At the TM level, SrIn5 (P6/mmm) shows a calculated VBM–CBM gap of 0.00 eV.